First-principles data

1. CoP (space group Pnma): rev-vdW-DF2 (remark: not checked against measurements) harmonic enthalpy of formation at 298 K (from solid Co and black phosphorus) -0.607 eV/atom